Calculated properties

Ar_i in t-zirconium(IV) oxide was studied in r2SCAN with HSE06 band edges (remark: further charges may be stable), where its number of unpaired electrons (q = +4) equals 0.00, its number of unpaired electrons (q = +2) equals 0.00, its number of unpaired electrons (q = 0) equals 0.00 and its number of unpaired electrons (q = -1) equals 1.
Within r2SCAN with HSE06 band edges, Fe on Nb's site in CuNb3O8 (P21/c) (site 4e at 0.25 0.75 0.42) (remark: further charges may be stable) is found to have a number of unpaired electrons (q = -2) of 5 and a number of unpaired electrons (q = -3) of 4.